First-principles data

At the r2SCAN with half a core hole level, an O atom (neighbours Ga at 1.86 Å (which has 4 O), Ga at 1.88 Å (5 O), Zn at 1.96 Å (4 O)) in amorphous gallium zinc oxide with an atomic Ga:Zn ratio of 1:2 (sample 5, generated by quenching, no defect introduced, smeared by 1 eV, energy axis anchored to the peak position measured for ZnO) (remark: not checked against measurements; a learned potential made the glass) shows a peak cross-section of the O K-edge absorption (1st of 2 peaks) of 1.20 Mb and a peak cross-section of the O K-edge absorption (2nd of 2 peaks) of 1.07 Mb.

According to r2SCAN-D4/SMD//B3LYP-D4, the aqueous cleavage of the Si-F bond of Si(OH)3-F by water (6 further explicit waters, in pure water, an alternative to the lowest path found, associative path) (remark: this method missed its lab check) has a Gibbs energy barrier at 25 °C (largest rise from the reactants or any minimum reached first) of 66.0 kJ/mol.

At the harmonic transition-state theory on rev-vdW-DF2 level, the reaction Zr(MeCp)2* → Zr(cyclo[C(CH2)CHCHCHCH])(MeCp)* + H* on Al-terminated D023-ZrAl3(110) (remark: this method missed its lab check on barriers) shows a log10 of the forward rate constant in s⁻¹ (200 °C) of 0.7, a log10 of the forward rate constant in s⁻¹ (300 °C) of 2.8, a log10 of the forward rate constant in s⁻¹ (400 °C) of 4.3 and a log10 of the backward rate constant in s⁻¹ (300 °C, per site at unit coverages) of 6.5.

At the r2SCAN level, wurtzite ZnO alloyed with Cd at 8.33% of the cation sites ((0001) epitaxial film, -2% biaxial strain, alloy modeled by one Zn₄₄Cd₄O₄₈ SQS) (remark: the same calculation in r2SCAN+rVV10 missed its lab check) shows an optical permittivity perpendicular to c of 4.50 and an optical permittivity along c of 4.67.

According to PBEsol, the band of the antisymmetric Al-O stretch of O bonded to three Al and Hf (mixed with the symmetric Hf-O stretch of O bonded to three Al and Hf; Al-O stretch of O bonded to three Al and Hf; one mode per cell) at the reacting site after the step HfCl4 → HfCl3* + Cl* on bare α-Al2O3(0001) (1.4 nm² cell) (remark: not checked against measurements; other bonds also changed, which the equation doesn't show; the product may have lower forms; rough, from few k-points) has an infrared intensity (per cell, summed over both in-plane directions) of 100 km/mol.

At the r2SCAN-D4/SMD//B3LYP-D4 level, the aqueous cleavage of the Si-H bond of SiH(NH2)2-H (a cluster model of hydrogen-rich nitride or polysilazane) by HF (microsolvated by 3 extra waters, 1 mol/L etchant, associative route) (remark: this method missed its lab check) shows a Gibbs energy of the reactant complex relative to the separated reactants (25 °C) of 3.6 kJ/mol, a Gibbs energy of the first transition state relative to the separated reactants (Si-F forms, 25 °C) of 14.3 kJ/mol, a Gibbs energy of the first intermediate relative to the separated reactants (adduct, 25 °C) of -50.4 kJ/mol, a Gibbs energy of the second transition state relative to the separated reactants (Si-O forms and 2 H transfers, 25 °C) of 9.6 kJ/mol, a Gibbs energy of the second intermediate relative to the separated reactants (adduct, 25 °C) of -73.5 kJ/mol and a Gibbs energy of the third transition state relative to the separated reactants (Si-H breaks and H transfer, 25 °C) of 3.8 kJ/mol.

According to PBEsol, the band of the up-and-down vibration of H bonded to three Cu (one mode per cell) at the reacting site after the step EtSH → SEt* + H* (EtSH dissociates at a bond to H) on bare Cu(111) (0.9 nm² cell) (remark: not checked against measurements; the product may have lower forms) has an infrared intensity (per cell, field normal to the surface) of 0.3 km/mol.

According to r2SCAN, an In atom (bonded to 4 O; to 6 O without the defect; 2.21 Å from the defect) at an O vacancy (charge 0; the missing O was bonded to 2 In, 1 Ga and 1 Zn; nearest metals Ga at 1.4 Å, In at 2.0 Å, In at 2.2 Å, Zn at 2.6 Å and Ga at 3.2 Å) in In-Ga-Zn oxide (amorphous, 3:1:1 metal atomic ratio) (remark: not checked against measurements; a learned potential made the glass; it may ionize in a larger cell; with the core hole its sign may differ) has an initial-state In 1s binding-energy shift (relative to its element's mean in the defect-free film) of 0.54 eV and an initial-state In 1s binding-energy shift (relative to the same atom without the defect) of 0.20 eV.

At the DD-PBE0 on HSE06 geometries level, Cl on the O site next to Si on the Zr site in monoclinic zirconium oxide (charge 0, spin 1/2, on the O site with 3 Zr at a mean 2.09 Å, about C1 symmetry, nucleus: Zr with 7 O at 2.05 to 2.32 Å, 5.65 Å from the atom with the most spin) (remark: this charge is never the stable one) shows a net spin on the atom (in its Voronoi cell) of 0.008 electrons.

At the DD-PBE0 on HSE06 geometries level, Ag on the Mg site in MgO (magnesia) (charge 0, spin 1/2, about D4h symmetry, nucleus: Mg with 6 O at 2.09 to 2.13 Å, 2.99 Å from the atom with the most spin, mean of 8 alike) shows a quadrupole coupling eQVzz/h of ²⁵Mg of 1.73 MHz and a net spin on the atom (in its Voronoi cell) of -0.002 electrons.

According to optB88-vdW//rev-vdW-DF2, the reaction Me-amd* → CH3NC(CH3)NCH2* + H* on Al-terminated NiAl(100) (Me-amd: N,N'-dimethylacetamidinate) (remark: the same calculation in rev-vdW-DF2 missed its lab check) has an activation barrier from the adsorbed reactant of 0.74 eV.

According to HSE06 (relaxed in HSE06), H_O in a-InTiO (In:Ti = 5:1) (site-averaged, Fermi level at the conduction band minimum (n-type limit), ½O₂ and ½H₂ references) (remark: a learned potential made the glass; not checked against measurements; single trapped electrons weren't searched, and may be lower in hybrids) has a formation energy (charge +1) of 3.06 eV.